Ta2Ir2AlSb (#122) was studied in DFT (r2SCAN), where its incompressibility equals 199 GPa.